Calculated properties

## amorphous InGaZnO4, In atom (bonded to 5 O; 3.29 Å from the defect) at an O vacancy (charge +2; the missing O was bonded to 1 In, 2 Ga and 1 Zn; nearest metals Ga at 2.2 Å, Ga at 2.2 Å, In at 2.3 Å, Zn at 2.7 Å and In at 3.3 Å)
DFT (r2SCAN) results
remark: not checked against measurements; a learned potential made the glass; without the cell's charged background, about 0.2 eV higher per unit of positive charge; with the core hole its sign may differ
initial-state ΔBE(In 1s) vs. the In mean in the defect-free film: 0.32 eV
initial-state In 1s core-level shift (CLS) from the same atom's binding energy in the pristine structure: 0.12 eV